When SiGe7 (I-42m) is calculated with DFT-r2SCAN, the min. optical phonon freq. at Γ (imag. as negative) is 87.87 cm⁻¹.
When YFrSe2 (R-3m, No. 166) is calculated with DFT-HSE06, the min. optical phonon freq. at Γ (imag. as negative) is 46.39 cm⁻¹.
We ran r2SCAN+D3(BJ) on WNbS2Se2 (P-6m2) (on the lattice of WVS2Se2) and found that its min. optical phonon freq. at Γ (imag. as negative) is 26.52 cm⁻¹.
When tetradymite-type Sb2SeTe2 (R-3m) (+2.25% shear strain between [1-100] and [0001]) is calculated with rVV10, the min. optical phonon freq. at Γ (imag. as negative) is 41.17 cm⁻¹.
We ran DFT-r2SCAN on Au2Mg2Ba (I4/mmm, No. 139) and found that its min. optical phonon freq. at Γ (imag. as negative) is 66.74 cm⁻¹.
When V4Ba5O15 (P-3m1, No. 164) (on the lattice of Ba5Nb4O15) is calculated with DFT-PBEsol, the min. optical phonon freq. at Γ (imag. as negative) is -349.7 cm⁻¹.
When MgPb2SSe2 (Imm2, No. 44) (-0.75% uniaxial strain along [100]) is calculated with DFT-r2SCAN, the min. optical phonon freq. at Γ (imag. as negative) is -36.19 cm⁻¹, the mean electronic dielectric constant ε∞ is 11.18 and the static refractive index n(0) averaged over directions is 3.344.
We ran DFT-PBEsol on Al3RhMg2 (R-3m, No. 166) and found that its min. optical phonon freq. at Γ (imag. as negative) is 97.04 cm⁻¹, its 300 K lattice-scattering resistivity in the basal plane is 15.95 micro-ohm cm, its phonon contribution to the c-axis resistivity at 300 K is 13.83 micro-ohm cm, its λe-ph is 0.357 and its mean free path le of conduction electrons at 300 K is 11.06 nm.
We ran DFT-r2SCAN on ZnAgCsTe2 (I-4m2, No. 119) and found that its min. optical phonon freq. at Γ (imag. as negative) is -30.17 cm⁻¹.
When HfZrZnIn (I4/mmm) (at 15 GPa) is calculated with DFT-r2SCAN, the min. optical phonon freq. at Γ (imag. as negative) is 76.16 cm⁻¹.
We ran rVV10 on O1-NiO2 (P-3m1) (remark: doubtful: it relaxed to a cell whose proportions differ from the given one's by over 8%) and found that its min. optical phonon freq. at Γ (imag. as negative) is 471.2 cm⁻¹.
We ran DFT-PBEsol on CaSr2SbBr2Cl (P4/mmm, No. 123) and found that its min. optical phonon freq. at Γ (imag. as negative) is 33.78 cm⁻¹.